Computed values

With r²SCAN+rVV10, we obtain for monoclinic CaHgO$_{2}$ (space group C2/m, #12) a bulk modulus of 53 GPa.
Calculations on hexagonal Mg$_{2}$N$_{5}$TaTiW (space group P6$_{3}$mc, #186) with DFT-r2SCAN yield a ratio of the second-greatest to the greatest of the three principal plasma energies of 1, a share of sunlight that a flat surface absorbs of 57 %, a transmittance of daylight through a film 10 nm thick of 39 %, a plasmonic quality −ε1/ε2 at 633 nm of 0.00, a reflectance at 633 nm of 34 % and a contrast of the reflectance between polarisations at 633 nm of 27 points.
With r²SCANh, we obtain for orthorhombic O$_{3}$SrTe (space group Pbcn, #60) a calculated least direct gap of 4.43 eV, a density of 4.56 g/cm³ and an energy above competing phases of 25 meV/atom. Measurements on O3SrTe (phase not stated) find a density of 4.82 g/cm³.
Calculations on cubic BiCl$_{6}$Cs$_{2}$Na (space group Fm$\bar{3}$m, #225) with r²SCAN+rVV10 yield a shear modulus of 13 GPa and a Young's modulus of 33 GPa.
With DFT-r2SCAN, we obtain for rhombohedral Fe$_{3}$ReV$_{6}$ (space group R$\bar{3}$m, #166) a bulk modulus of 181 GPa.
With an optimally tuned hybrid (PBE-based), we obtain for tetragonal BaO$_{12}$Sr$_{3}$Ti$_{4}$ (space group I4mm, #107) a tuned share of exact exchange at short range of 22.4 % and a spread of the Wannier function that it's tuned on of 1.41 Å².
Calculations on monoclinic In$_{2}$S$_{2}$Te$_{3}$ (space group C2/m, #12) with DFT-HSE06 yield a calculated band gap of 1.22 eV.
With r²SCAN+U, we obtain for CsCoO2 (space group I-42d) a shear modulus of 22 GPa and a Young's modulus of 60 GPa.
Calculations on rhombohedral Mg$_{5}$Pd$_{5}$Sb (space group R3m, #160) with r²SCAN+rVV10 yield a bulk modulus of 91 GPa.
With DFT-r2SCAN, we obtain for tetragonal Cu$_{3}$S$_{4}$Sc (space group I$\bar{4}$2m, #121) a volume of 19.2 Å³/atom.
Calculations on Sn17Ge2 (space group P1) with DFT-r2SCAN yield a volume of 35.2 Å³/atom.
Calculations on rhombohedral AgLiS (space group R$\bar{3}$m, #166) with r²SCAN+D4 yield a bulk modulus of 56 GPa.
With DFT-r2SCAN, we obtain for hexagonal Sc$_{2}$Sn$_{3}$Ti$_{3}$ (space group P6$_{3}$/mcm, #193) a density of 5.88 g/cm³, an energy above competing phases of 154 meV/atom, a cohesive energy of 4.39 eV/atom and a states at Fermi level of 0.44 per eV per atom.
With Boltzmann equation in PET-MAD, on a structure that the potential relaxed and DFT didn't, we obtain for ZnAs2 (space group P41212) (temperature: 300) a mean lattice thermal conductivity at 300 K by the Boltzmann equation in a learned potential of 10.30 W/(m K), a lattice thermal conductivity in its best direction at 300 K by the Boltzmann equation in a learned potential of 11.18 W/(m K), a lattice thermal conductivity in its worst direction at 300 K by the Boltzmann equation in a learned potential of 8.53 W/(m K), a ratio of the best direction's lattice thermal conductivity to the worst's at 300 K by the Boltzmann equation in a learned potential of 1.31, a mean lattice thermal conductivity with one isotope of each element at 300 K by the Boltzmann equation in a learned potential of 10.42 W/(m K) and a mean width of the phonons, as a share of their frequency, at 300 K by the Boltzmann equation in a learned potential of 0.81 %.
With AMSET without the carriers' screening of phonons (r²SCAN's bands fitted to HSE06's, with spin-orbit coupling), we obtain for triclinic Mo$_{2}$OsTe$_{4}$ (space group P$\bar{1}$, #2) (temperature: 600, bands: hse06, carriers: electrons, doping: 19) a mobility of electrons at 600 K by AMSET of 128 cm²/(V s), a mobility of electrons at 600 K by AMSET along the second-best axis of 150 cm²/(V s), a share of polar phonons in the pure crystal's scattering of electrons at 600 K of 83 %, a rate at which polar phonons scatter electrons in the pure crystal at 600 K of 10.7 per ps, a mobility with 10¹⁹ electrons per cm³ at 600 K by AMSET of 73 cm²/(V s) and a conductivity with 10¹⁹ electrons per cm³ at 600 K by AMSET of 120 S/cm.
Calculations on the (0001) surface of NiFe2PdO6 (space group R3) with r²SCAN+U yield a surface energy of 1.24 J/m2.
Calculations on WC-type VN (space group P-6m2) with r²SCAN, quasi-harmonic to first order yield a mean linear thermal expansion at 300 K by r2SCAN of 4.8 10⁻⁶/K, a mean linear thermal expansion from 300 to 1000 K by r2SCAN of 6.5 10⁻⁶/K, a mean Grüneisen parameter at 300 K by r2SCAN of 1.54 and a thermal pressure coefficient at 300 K by r2SCAN of 4.95 MPa/K. Experimentally, VN (Fm-3m) has a linear thermal expansion coefficient of 8.1 10⁻⁶/K (294 to 1366 K, approximate).
Calculations on rhombohedral CaN$_{2}$Ta (space group R$\bar{3}$m, #166) with DFT-r2SCAN yield a resistivity at 300 K of 63.3 μΩ cm.
Calculations on tetragonal Nb$_{10}$O$_{7}$Ru$_{4}$ (space group P4/mmm, #123) with DFT-r2SCAN yield a density of 8.55 g/cm³, an energy above competing phases of 57 meV/atom, a cohesive energy of 6.73 eV/atom and a states at Fermi level of 0.46 per eV per atom.
Calculations on Li12Mg3Si4 (space group I-43d) with DFT-r2SCAN yield a spin polarisation of the current, negative for the minority spin of 0.00 %, a lowest plasma frequency of any direction of 1.39 eV, a highest plasma frequency of any direction of 1.39 eV, a resistivity times mean free path of 105.9 10⁻¹⁶ Ω m², a resistivity times mean free path, along the best axis of 105.9 10⁻¹⁶ Ω m² and a resistivity times mean free path, along the worst axis of 105.9 10⁻¹⁶ Ω m².
With r²SCAN+U, we obtain for CuSc3O5 (space group C2/c) a volume of 11.8 Å³/atom.
Calculations on rhombohedral Ag$_{3}$PSe$_{4}$ (space group R3, #146) (no spin) with r²SCAN+rVV10 yield a volume of 24.3 Å³/atom.
With DFT-r2SCAN, we obtain for monoclinic GaSc$_{2}$Si (space group P2$_{1}$/m, #11) a volume of 19.0 Å³/atom.
With DFT-PBEsol, we obtain for rhombohedral AsSe$_{3}$Sn$_{4}$ (space group R$\bar{3}$m, #166) a density of 6.42 g/cm³, an energy above competing phases of 26 meV/atom and a states at Fermi level of 0.41 per eV per atom.